DFT results

- CsTiBr3 (P63/mmc), +3% biaxial strain in the (0001) plane: PW91 (remark: doubtful: the k-mesh, or the interpolation on it, may be too coarse) net magnetization 0.3 μ_B/atom
- CuCo2Ni (P4/mmm): GGA-PBEsol net magnetization 1.0 μ_B/atom